Calculated properties

At the r2SCAN + T-matrix level, Pb incorporated on the Mg sublattice in B1 MgO (neutral) (remark: not checked against measurements) shows a lowest resonant phonon-scattering frequency (sharp or broad, from the scattering phase shifts) of 3.0 THz. According to HSE06 (partly with r2SCAN force constants) + T-matrix, Bi incorporated on the Ge sublattice in zinc-blende GeSi (ordered model, charge +1) (remark: not checked against measurements; the real, disordered material conducts heat much less well) has a lowest resonant phonon-scattering frequency (sharp or broad, from the scattering phase shifts) of 2.0 THz. At the PBEsol (partly with r2SCAN force constants) + T-matrix level, Pt incorporated on the Al sublattice in wurtzite AlN (space group No. 186) (neutral, 3 unpaired electrons) (remark: not checked against measurements; leaves out scattering by the defect's spin or reorientation) shows a lowest resonant phonon-scattering frequency (sharp or broad, from the scattering phase shifts) of 2.0 THz. At the HSE06 (partly with r2SCAN force constants) + T-matrix level, Cr incorporated on the Hf sublattice in baddeleyite-type HfO2 (charge -1, 3 unpaired electrons) (remark: not checked against measurements; the defect's scattering is probably a little low; a charged defect's resonance can depend on the cell's size; leaves out scattering by the defect's spin or reorientation; the host's anharmonic force constants fit less well than usual) shows a lowest resonant phonon-scattering frequency (sharp or broad, from the scattering phase shifts) of 4.5 THz. At the r2SCAN + T-matrix level, the oxygen monovacancy (V_O) in ZnInGaO4 (space group No. 160) (ordered model, (1 Ga + 3 In)-coordinated O site, charge +2) (remark: not checked against measurements; the defect's scattering is probably a little low; a charged defect's resonance can depend on the cell's size; the real, disordered material conducts heat much less well; a lower structure may have been missed; this charge state may not be the stable one) shows a lowest resonant phonon-scattering frequency (sharp or broad, from the scattering phase shifts) of 2.4 THz. According to r2SCAN + T-matrix, La on Si's site in 3C-SiC (space group F-43m) (charge -1) (remark: not checked against measurements; the defect's scattering is probably a little low; a charged defect's resonance can depend on the cell's size) has a lowest resonant phonon-scattering frequency (sharp or broad, from the scattering phase shifts) of 3.2 THz. At the r2SCAN + T-matrix level, W incorporated on the Ga sublattice in monoclinic Ga2O3 (octahedral Ga site, charge +3) (remark: not checked against measurements; the defect's scattering is probably a little low; a charged defect's resonance can depend on the cell's size; the change in the bonds probably reaches beyond the atoms calculated) shows a lowest resonant phonon-scattering frequency (sharp or broad, from the scattering phase shifts) of 1.7 THz. According to PBEsol (partly with r2SCAN force constants) + T-matrix, C on P's site in zinc-blende AlP (space group F-43m) (charge -1) (remark: not checked against measurements; the defect's scattering is probably a little low; a charged defect's resonance can depend on the cell's size) has a lowest resonant phonon-scattering frequency (sharp or broad, from the scattering phase shifts) of 6.1 THz. At the r2SCAN + T-matrix level, the Zn interstitial in zinc-blende GaAs (charge +1, 1 unpaired electron) (remark: not checked against measurements; the defect's scattering is probably a little low; a charged defect's resonance can depend on the cell's size; leaves out scattering by the defect's spin or reorientation) shows a lowest resonant phonon-scattering frequency (sharp or broad, from the scattering phase shifts) of 3.7 THz. According to HSE06 (partly with r2SCAN force constants) + T-matrix, substitutional Ca in alpha-Ge (charge -2, Ca relaxed off the site, like an interstitial beside a vacancy) (remark: not checked against measurements; from a small supercell, whose images affect the defect strongly) has a lowest resonant phonon-scattering frequency (sharp or broad, from the scattering phase shifts) of 1.5 THz.